Computed values

formula  symmetry  theory  compression modulus [GPa]
Sc7InS5  Cmcm  DFT-r2SCAN  95